DFT results

DFT-PBEsol predicts that tetragonal HfTiB2 (P4/mmm) has an E_form of -0.35 eV per atom.
DFT-PBEsol gives PdMg (P4/mmm) an elastic constant C13 of 98.15 GPa, an elastic constant C33 of 121.5 GPa, an elastic constant C44 of 70.32 GPa, a VRH Poisson's ratio of 0.328, a polycrystalline P-wave velocity of 4.827 km/s and a speed of sound (shear waves, polycrystal) of 2.444 km/s.